1. (10-10) Cs2SnCl6 surface [P-3m1, No. 164], 6.2 Å thick film: r2SCAN+SOC conduction band minimum below the vacuum level 3.1 eV
2. La2Ni3RhGe4 [C222], Al substituting for Ge (site 1 of 3), 1 in 12: r2SCAN+SOC electronic DOS in a window of about ±0.4 eV centered on the Fermi energy 0.580 states/eV per atom
3. Ag2Zn4AlGaSe8 [Amm2, No. 38]: r2SCAN+D3(BJ) (remark: doubtful: it includes the strain energy of another functional's geometry) mixing enthalpy with respect to I-42m AgZn2AlSe4 and I-42m AgZn2GaSe4 0.135 meV/atom
4. Mo3VS6Se2 [P3m1, No. 156]: LDA electronic DOS in a window of about ±0.4 eV centered on the Fermi energy 0.206 states/eV per atom, spin polarization ratio near the Fermi energy -10.37 %, largest on-site spin moment 0.641 μB
5. (100) Pd8Al2Sb surface [C2/m, No. 12], 13.2 Å thick film: r²SCAN work function φ 4.5 eV
6. trigonal Na3InCl6 [P-31c, No. 163]: HSE06 calculated E_g 5.4 eV
7. Sc3RhCo2 [P4/mmm], (101) surface, 11.8 Å film: r²SCAN surface energy γ 2.1 J/m^2
8. (100) RbKSb2S4 surface [C2, No. 5], 11.4 Å thick film: r²SCAN surface energy γ 0.3 J/m^2
9. Y2CuGa [P4/mmm], Sn substituting for Ga, 1 in 8: BEEF-vdW electronic DOS in a window of about ±0.4 eV centered on the Fermi energy 0.731 states/eV per atom
10. ScMnGe [I4/mmm], (001) surface, 6.7 Å film: PBEsol surface energy γ 1.0 J/m^2
11. Ti5TaIr2 [P-4m2], neutral Ti vacancy (site 2 of 2), 32-atom cell: optPBE-vdW electronic DOS in a window of about ±0.4 eV centered on the Fermi energy 1.180 states/eV per atom
12. CoPt2Cu [I4/mmm]: r²SCAN electronic DOS in a window of about ±0.2 eV centered on the Fermi energy 0.907 states/eV per atom, mean Fermi velocity ⟨v_F⟩ 3.695 10⁵ m/s, spin polarization ratio near the Fermi energy -62.35 %, largest on-site spin moment 2.180 μB
13. ordered Sn0.5Ge0.25Si0.25 [C2/m, No. 12]: PBEsol a 7.381 angstrom, unit cell dimension b 4.262 angstrom, c-axis length 14.33 angstrom, crystal density 5.059 g/cm^3, ⟨d_NN⟩ 2.598 angstrom, mean Si–neighbor distance (4 nearest neighbors) 2.554 angstrom
14. HfZr2SnO8 [P-42m, No. 111]: AM05 mixing enthalpy with respect to P-43m Zr3SnO8 and P-43m Hf3SnO8 0.023 meV/atom
15. MgPSe3, sheet: SCAN+rVV10 conduction band minimum below the vacuum level 3.8 eV
16. Ca3SnSe4 [Cmmm, No. 65], point defect O_i[0], cell size N_atoms = 32: HSE06 calculated width of the largest electronic gap close to E_F 1.952 eV, calculated HOMO-LUMO energy gap ΔE_HL 1.952 eV
17. Cr2Rh3Pt4 [C2/m, No. 12]: PBEsol (remark: not the ground state) lowest optical phonon frequency at Γ (imaginary shown as negative) 89.43 cm⁻¹
18. SrLaCuS3 [Cmcm, No. 63]: PBEsol volume 23 Å3/atom
19. ordered Sc3In0.5Ga0.5 [P4/mmm, No. 123], point defect Ta_Sc (next to 4 In and 8 Sc), on 1 of 24 sublattice sites: r2SCAN+SOC (remark: doubtful: it includes the strain energy of another functional's geometry) substitution energy 1.0 eV
20. CaAg5F8 [I-4, No. 82]: N12 electronic DOS in a window of about ±0.4 eV centered on the Fermi energy 0.487 states/eV per atom
21. CdHg2Zn2Te5 [I-4m2, No. 119]: HSE06 calculated minimum vertical band gap 0.914 eV
22. WTi3Mo2C6 [C2/m, No. 12], point defect V_C[0] (next to 2 Mo, 3 Ti and 1 W), relative to the pure elements, supercell of 36 atoms: PET-MAD-S 1.6 (machine-learned potential) E_form -0.4 eV
23. Sr8In2P [P-1, No. 2]: HSE06 electronic DOS in a window of about ±0.4 eV centered on the Fermi energy 0.657 states/eV per atom
24. (100) ZnSe surface [Pmmn, No. 59], 6.0 Å thick film: r²SCAN surface energy γ 0.4 J/m^2 [experiment: ZnSe (F-43m): surface energy = 0.6 J/m² ((110) face, fracture energy, fracture experiments)]